DFT results

wurtzite AlAs (space group P6_3mc, No. 186), temperature: 300, bands: hse06, carriers: holes, doping: 19 by AMSET (r²SCAN's bands fitted to HSE06's, with spin-orbit coupling) => hole mobility at room temperature (AMSET) 176 cm²/Vs, AMSET hole mobility along the second-best axis at room temperature 217 cm²/Vs, fraction of hole scattering due to polar phonons in the pure crystal at room temperature 89 %, intrinsic hole–polar-phonon scattering rate at room temperature 14.0 per ps, hole drift mobility μ computed using AMSET at a carrier density of 10¹⁹ cm⁻³ and 300 K 73 cm²/Vs, electrical conductivity σ computed with AMSET for 10¹⁹ cm⁻³ hole doping at room temperature 116 S/cm [experiment: AlAs (F-43m): hole mobility = 105 cm²/(V s) (300 K, Hall mobility, relatively pure samples)]
cubic Y3Au3Bi4 (space group I-43d, No. 220), temperature: 300, bands: hse06, carriers: holes, doping: 19 by AMSET without the carriers' screening of phonons (r²SCAN's bands fitted to HSE06's, without spin-orbit coupling) => hole mobility at room temperature (AMSET) 129 cm²/Vs, AMSET hole mobility along the second-best axis at room temperature 129 cm²/Vs, fraction of hole scattering due to polar phonons in the pure crystal at room temperature 88 %, intrinsic hole–polar-phonon scattering rate at room temperature 14.8 per ps, hole drift mobility μ computed using AMSET at a carrier density of 10¹⁹ cm⁻³ and 300 K 100 cm²/Vs, electrical conductivity σ computed with AMSET for 10¹⁹ cm⁻³ hole doping at room temperature 161 S/cm
tetragonal RbTlCu2O2 (space group P-4m2, No. 115), temperature: 300, bands: hse06, carriers: holes, doping: 19 by AMSET without the carriers' screening of phonons (r²SCAN's bands fitted to HSE06's, with spin-orbit coupling) => hole mobility at room temperature (AMSET) 4 cm²/Vs, AMSET hole mobility along the second-best axis at room temperature 4 cm²/Vs, fraction of hole scattering due to polar phonons in the pure crystal at room temperature 99 %, intrinsic hole–polar-phonon scattering rate at room temperature 228.0 per ps, hole drift mobility μ computed using AMSET at a carrier density of 10¹⁹ cm⁻³ and 300 K 3 cm²/Vs, electrical conductivity σ computed with AMSET for 10¹⁹ cm⁻³ hole doping at room temperature 5 S/cm
orthorhombic Mg2WO5 (space group Cmcm, No. 63), temperature: 300, carriers: holes, doping: 19 by AMSET in r²SCAN with spin-orbit coupling => hole mobility at room temperature (AMSET) 6 cm²/Vs, AMSET-predicted Seebeck coefficient α at n_h = 10¹⁹ cm⁻³ and T = 300 K 338 μV K⁻¹, peak thermoelectric power factor (PF) for holes calculated with AMSET at room temperature 6.4 μW/(cm K²)
half-Heusler LaPdBi, temperature: 300, bands: hse06, carriers: holes, doping: 19 by AMSET without the carriers' screening of phonons (r²SCAN's bands fitted to HSE06's, with spin-orbit coupling) => hole mobility at room temperature (AMSET) 959 cm²/Vs, AMSET hole mobility along the second-best axis at room temperature 959 cm²/Vs, fraction of hole scattering due to polar phonons in the pure crystal at room temperature 95 %, intrinsic hole–polar-phonon scattering rate at room temperature 7.2 per ps, hole drift mobility μ computed using AMSET at a carrier density of 10¹⁹ cm⁻³ and 300 K 490 cm²/Vs, electrical conductivity σ computed with AMSET for 10¹⁹ cm⁻³ hole doping at room temperature 786 S/cm
monoclinic Pb2S5 (space group C2, No. 5), temperature: 300, bands: hse06, carriers: holes, doping: 19 by AMSET (r²SCAN's bands fitted to HSE06's, with spin-orbit coupling) => hole mobility at room temperature (AMSET) 37 cm²/Vs, AMSET hole mobility along the second-best axis at room temperature 42 cm²/Vs, fraction of hole scattering due to polar phonons in the pure crystal at room temperature 96 %, intrinsic hole–polar-phonon scattering rate at room temperature 157.5 per ps, hole drift mobility μ computed using AMSET at a carrier density of 10¹⁹ cm⁻³ and 300 K 88 cm²/Vs, electrical conductivity σ computed with AMSET for 10¹⁹ cm⁻³ hole doping at room temperature 141 S/cm
cubic LuCoTe (space group F-43m, No. 216), temperature: 300, bands: hse06, carriers: holes, doping: 19 by AMSET without the carriers' screening of phonons (r²SCAN's bands fitted to HSE06's, with spin-orbit coupling) => hole mobility at room temperature (AMSET) 224 cm²/Vs, AMSET hole mobility along the second-best axis at room temperature 224 cm²/Vs, fraction of hole scattering due to polar phonons in the pure crystal at room temperature 94 %, intrinsic hole–polar-phonon scattering rate at room temperature 19.7 per ps, hole drift mobility μ computed using AMSET at a carrier density of 10¹⁹ cm⁻³ and 300 K 138 cm²/Vs, electrical conductivity σ computed with AMSET for 10¹⁹ cm⁻³ hole doping at room temperature 222 S/cm
rhombohedral LiHf2Co2CuSn2 (space group R3m, No. 160), temperature: 300, bands: hse06, carriers: holes, doping: 19 by AMSET without the carriers' screening of phonons (r²SCAN's bands fitted to HSE06's, with spin-orbit coupling) => hole mobility at room temperature (AMSET) 100 cm²/Vs, AMSET hole mobility along the second-best axis at room temperature 104 cm²/Vs, fraction of hole scattering due to polar phonons in the pure crystal at room temperature 94 %, intrinsic hole–polar-phonon scattering rate at room temperature 25.0 per ps, hole drift mobility μ computed using AMSET at a carrier density of 10¹⁹ cm⁻³ and 300 K 81 cm²/Vs, electrical conductivity σ computed with AMSET for 10¹⁹ cm⁻³ hole doping at room temperature 129 S/cm